Computed values

r²SCAN on HSE06 geometries gives a substitutional magnesium impurity at the silicon site complexed with a substitutional beryllium impurity at the silicon site in 4H-SiC [P6₃mc] (4H polytype, charge 0, spin 1, on the hexagonal site of Si and the hexagonal site of Si, about C1 symmetry, nucleus: Be with 3 C at 1.79 to 1.82 Å, part of the defect, 3.6 Å from the atom with the most spin) (remark: may be spin-contaminated) an isotropic ⁹Be hyperfine coupling a of -0.10 MHz, an axial ⁹Be hyperfine coupling b (A∥ = a + 2b) of 0.42 MHz, a quadrupole coupling eQVzz/h of ⁹Be of 1.39 MHz and a net spin on the atom (in its Voronoi cell) of -0.021 electrons.